First-principles data

At the r²SCAN level, an In atom (bonded to 6 O; 3.82 Å from the defect) at an O vacancy holding two H (charge 0; as two H on metals; the missing O was bonded to 2 In, 1 Ga and 1 Zn; nearest metals Ga at 2.0 Å, In at 2.4 Å, Zn at 2.4 Å, In at 2.5 Å and In at 3.2 Å) in amorphous In-Ga-Zn oxide (In:Ga:Zn = 4:1:1) (remark: not checked against measurements; a learned potential made the glass; with the core hole its sign may differ) shows an initial-state In 1s binding-energy shift (relative to its element's mean in the defect-free film) of 0.04 eV and an initial-state In 1s binding-energy shift (relative to the same atom without the defect) of 0.07 eV.